DFT results

crystal  space group  case  functional  surface energy [J/m2]
Pb₄O₂SBr₂  C2/m  (010) face, slab thickness = 6.1 Å  DFT-PBEsol  0.47